According to r2SCAN, Mo5Pt3Ni2 (Cm, no. 8) (10 GPa) has a density of states within about 0.2 eV of the Fermi level of 0.782 states/eV per atom.
At the PET-MAD-S 1.6 (machine-learned potential) level, Mg2Cd5Te7 (R3m, no. 160) ((0001)-plane biaxial strain: +2.25%, cell clamped out of plane) shows an energy relative to the unstrained cell of 8.739 meV/atom and a mean in-plane stress, positive in tension of 1.738 GPa.